DFT results

Crystal & Symmetry & System & Functional & Remark & Log10 of the vacancies per host atom needed to trap half of the N (100 °C) & Log10 of the vacancies per host atom needed to trap half of the N (400 °C) & Log10 of the vacancies per host atom needed to trap half of the N (800 °C) \\
\hline
RuO$_{2}$ (ruthenium(IV) oxide) & P4$_{2}$/mnm & nitrogen trapped by the oxygen vacancy & r2SCAN+rVV10 on rescaled r2SCAN geometries & not checked against measurements; run without spin, though r2SCAN would give the crystal moments & -73.8 & -40.7 & -25.4 \\
TaSi$_{2}$ (tantalum disilicide) & P6$_{2}$22 & nitrogen trapped by the silicon vacancy & PBEsol on rescaled r2SCAN geometries & not checked against measurements & -18.8 & -10.7 & -7.0 \\